| crystal | space group | system | functional | remark | result |
|---|---|---|---|---|---|
| NiPdSi | P4/nmm, tetragonal | - | GGA-PBEsol | - | energy of formation -0.5 eV/atom |
| GeSiO4 | Fdd2, orthorhombic | - | r²SCAN | - | longest distance from Si to its first shell of neighbours 1.626 Å |
| Ta7Mo | P4/mmm | - | r²SCAN | - | volume 18 Å³/atom |
| Sc4PtPd2Zn | R-3m, rhombohedral | - | r²SCAN | - | density of states within about 0.2 eV of the Fermi level 0.653 states/eV per atom; shear modulus (Hill average) 34.83 GPa; Young's modulus (Hill average) 94.95 GPa; elastic constant C11 170.6 GPa; elastic constant C12 92.79 GPa; elastic constant C13 83.62 GPa |
| W2Pt4Ni3 | C2/m, monoclinic | -1.2% [100] uniaxial strain | r²SCAN | - | lattice constant a 8.508 Å; lattice constant b 3.808 Å; lattice constant c 7.990 Å; density 17.91 g/cm³; mean distance to the nearest neighbour 2.590 Å; shortest distance from Pt to its first shell of neighbours 2.569 Å |
| Pb3P2Se6 | P-3, trigonal | +2% [1-100] uniaxial strain | SevenNet-l3i5 (machine-learned potential) | - | volume 30 Å³/atom |
| V2FeNi3 | P4/mmm, tetragonal | - | LDA | - | energy of formation -0.2 eV/atom |
| Mg4Pd3Cd | R-3m, rhombohedral | - | PET-MAD-S 1.6 (machine-learned potential) | - | volume 17 Å³/atom |
| rhombohedral BaBiO3 | R-3 | - | HSE | - | theoretical smallest direct gap 2.051 eV |
| Al3GaBP5 | Cm, monoclinic | +1% [001] uniaxial strain | HSE | - | volume 19 Å³/atom |
| InS | Pnnm | +1.5% uniaxial strain along [100] | r²SCAN | - | hole mass (harmonic mean over directions) 0.603 m_e; energy relative to the unstrained cell 0.150 meV/atom; uniaxial stress, positive in tension 0.166 GPa |
| Ga7P3AsSb3 | Imm2, orthorhombic | lattice fixed to that of In7P3AsSb3 | GGA-PBEsol | doubtful: the cells may differ in a second way, such as a distortion that only some of them made, so their differences needn't come from the stated change | density of states within about 0.4 eV of the Fermi level 0.527 states/eV per atom |